{"compound": "free-standing (010) slab of polar orthorhombic (Pca21) Hf0.5Zr0.5O2 with 6 cation layers", "system": "polarized along c, alternating planes of hafnium and zirconium, 2 oxygen per 27 Å² of each face exchanged one-to-one for NH", "method": "LDA on r²SCAN+rVV10 geometries", "remark": "not checked against measurements", "surface energy (mean of both faces, relative to the crystal and free NH3 and H2O at 0 K) [J/m²]": 2.9, "energy relative to the bulk monoclinic (P21/c) phase and free NH3 and H2O at 0 K [meV per cation]": 854.3, "energy of the crystal that it was cut from relative to the bulk monoclinic (P21/c) phase [meV per cation]": 43.3, "energy change from the bare film (per O replaced by NH, taking up NH3 and giving off H2O, negative if favorable) [eV]": 0.755}
{"compound": "a free-standing (111) film of 2 cation layers cut from monoclinic (P21/c) ZrO2", "system": "with 4 × (O replaced by 2 F) on each face per 49 Å² cell", "method": "one-shot HSE06 on r²SCAN+rVV10 orbitals and geometries", "remark": "not checked against measurements", "surface energy (mean of both faces, relative to the crystal and free HF and H2O at 0 K) [J/m²]": -0.7, "energy relative to the bulk monoclinic (P21/c) phase and free HF and H2O at 0 K [meV per cation]": -567.6, "energy change from the bare film (per O replaced by 2 F, taking up HF and giving off H2O, negative if favorable) [eV]": -1.509, "change in ionisation energy from the bare film (from the bulk band edge, mean of both faces) [eV]": 2.82}
{"compound": "freestanding HfO2 membrane with (-111) faces and 5 cation layers, derived from the monoclinic P21/c polymorph", "system": "double-sided HF adsorption, 1 per side per 44 Å² cell", "method": "LDA on r²SCAN+rVV10 geometries", "remark": "not checked against measurements", "surface energy (mean of both faces, relative to the crystal and free HF at 0 K) [J/m²]": 0.6, "energy relative to the bulk monoclinic (P21/c) phase and free HF at 0 K [meV per cation]": 152.9, "energy change from the bare film (per HF taken up, negative if favorable) [eV]": -2.267}